Computed values

We ran DFT-PBEsol on tetragonal Sc2ZrZn (P4/mmm) and found that its mean density of states in a window of roughly ±0.4 eV centred on EF is 1.016 states/eV per atom. We ran DFT (LDA) on substitutional Sn on the Cr site (SnCr) in cubic Cr3Si (Pm-3n) (1 in 24) and found that its mean density of states in a window of roughly ±0.4 eV centred on EF is 0.760 states/eV per atom.